GaAl2P3 (P3m1) by r²SCANh => computed band gap 2.40 eV